Calculated properties

ordered Cd0.25Zn0.75Se (Pmm2, no. 25), Zn-site Li (Li_{Zn}) (site 2 of 2), sublattice concentration 1/12; mBEEF (remark: doubtful: it includes the strain energy of another functional's geometry); substitution energy E_sub 0.08 eV